Computed values

formula & symmetry & case & method & remark & result \\
\hline
Pt3Pd3Zn & P63/m & - & HISS & - & electronic density of states near the Fermi level (within about 0.4 eV) 0.841 states/eV per atom \\
hexagonal Au₂InSb & P6̄m2 & neutral In-on-Sb antisite defect, 32-atom host supercell & PBEsol+D3(BJ) & - & electronic density of states near the Fermi level (within about 0.4 eV) 0.326 states/eV per atom \\
tetragonal InMg₆Sn & P4/mmm & Pb incorporated on the In sublattice, substitution level 1/8 & r2SCAN & doubtful & electronic density of states near the Fermi level (within about 0.4 eV) 0.424 states/eV per atom \\
trigonal Co₂Fe₂Mn & P3m1 & - & LDA & - & electronic density of states near the Fermi level (within about 0.4 eV) 1.437 states/eV per atom; DOS spin polarization near EF 3.50 %; highest spin magnetic moment among all atomic sites 1.180 μ_B \\
hexagonal Sb₃SeZr₅ & P6₃/mcm & neutral Zr vacancy defect (5-fold site), 36-atom host supercell & r2SCAN & - & electronic density of states near the Fermi level (within about 0.4 eV) 0.567 states/eV per atom \\
Heusler FeCo2In & Fm-3m & - & OFR2 & - & electronic density of states near the Fermi level (within about 0.4 eV) 0.569 states/eV per atom; DOS spin polarization near EF -21.85 %; highest spin magnetic moment among all atomic sites 2.862 μ_B \\
tetragonal BiO₂Y₂ & I4/mmm & In incorporated on the Y sublattice, substitution level 1/10 & PBEsol & - & electronic density of states near the Fermi level (within about 0.4 eV) 0.137 states/eV per atom \\
rhombohedral GeSc₂Te & R3̄m & neutral Sc-on-Ge antisite defect, 28-atom host supercell & HSE06 & - & electronic density of states near the Fermi level (within about 0.4 eV) 0.378 states/eV per atom \\
tetragonal MnPt₃Si₄Y₂ & P4̄m2 & Mg incorporated on the Mn sublattice, substitution level 1/4 & PBEsol & - & electronic density of states near the Fermi level (within about 0.4 eV) 0.435 states/eV per atom; DOS spin polarization near EF -7.49 %; net spin magnetic moment per cell 3.481 μ_B; highest spin magnetic moment among all atomic sites 3.021 μ_B \\
tetragonal GaPd₅Zr & P4/mmm & neutral Pd vacancy defect (12-fold site), 28-atom host supercell & r2SCAN & - & electronic density of states near the Fermi level (within about 0.4 eV) 0.187 states/eV per atom \\
rhombohedral Al₁₂CuNi & R3̄ & - & WC & - & electronic density of states near the Fermi level (within about 0.4 eV) 0.398 states/eV per atom; mixing enthalpy with respect to R3̄ NiAl₆ and R3̄ CuAl₆ -0.344 meV atom⁻¹ \\
trigonal Ba₃Nb₂O₉Y & P3̄m1 & neutral Nb interstitial, 30-atom host supercell & HSE06 & - & electronic density of states near the Fermi level (within about 0.4 eV) 0.145 states/eV per atom \\
trigonal PtSeTe & P3m1 & neutral Te-on-Pt antisite defect (site 5 of 5), 45-atom host supercell & LDA & - & electronic density of states near the Fermi level (within about 0.4 eV) 0.363 states/eV per atom \\
tetragonal Pt₈Ti & I4/mmm & - & rev-vdW-DF2 & - & electronic density of states near the Fermi level (within about 0.4 eV) 0.839 states/eV per atom \\
orthorhombic Hf₂NbSi₈Ti & C222 & Ta incorporated on the Hf sublattice, substitution level 1/8 & r2SCAN & - & electronic density of states near the Fermi level (within about 0.4 eV) 0.246 states/eV per atom \\
Ir2Ni & I4/mmm & Au substituting for Ni, 1 in 9 & AM05 & - & electronic density of states near the Fermi level (within about 0.4 eV) 1.288 states/eV per atom \\
hexagonal ordered Ta₀.₆Nb₀.₄N & P6̄m2 & neutral N vacancy defect (next to 3 Nb and 3 Ta), 40-atom host supercell & r²SCAN-L & - & electronic density of states near the Fermi level (within about 0.4 eV) 0.184 states/eV per atom \\
cubic AlCuIn₄O₈ & F4̄3m & neutral O vacancy defect (next to 1 Al), 28-atom host supercell & r2SCAN & - & electronic density of states near the Fermi level (within about 0.4 eV) 0.267 states/eV per atom; net spin magnetic moment per cell 0.042 μ_B; highest spin magnetic moment among all atomic sites 0.044 μ_B \\
rock-salt scandium monoselenide & Fm3̄m & - & TM & - & electronic density of states near the Fermi level (within about 0.4 eV) 0.627 states/eV per atom \\
tetragonal Al₂ScSi & I4̄m2 & Pb incorporated on the Si sublattice, with 20% lead & r²SCAN+SOC & - & electronic density of states near the Fermi level (within about 0.4 eV) 0.347 states/eV per atom \\
tetragonal AgAu₄Ge₃La₂ & P4̄m2 & neutral Ag-on-Au antisite defect (site 3 of 3), 30-atom host supercell & MVS & - & electronic density of states near the Fermi level (within about 0.4 eV) 0.392 states/eV per atom \\
tetragonal Al₅Pd & I4/mcm & Ni incorporated on the Pd sublattice, substitution level 1/8 & PBEsol & - & electronic density of states near the Fermi level (within about 0.4 eV) 0.278 states/eV per atom \\
rhombohedral Co₈TaTi₃ & R3m & neutral Co vacancy defect (site 1 of 4), 36-atom host supercell & PBEsol & - & electronic density of states near the Fermi level (within about 0.4 eV) 1.346 states/eV per atom; net spin magnetic moment per cell 0.000 μ_B; highest spin magnetic moment among all atomic sites 0.000 μ_B \\
tetragonal Ga₂NbTa₂ & P4/mbm & Hf incorporated on the Ta sublattice, substitution level 1/12 & HSE06 & - & electronic density of states near the Fermi level (within about 0.4 eV) 0.304 states/eV per atom \\